[SCAN] half-Heusler FeSbTa(110) surface (space group F-43m, No. 216), thickness t = 18.9 Å (remark: doubtful): work function = 4.21 eV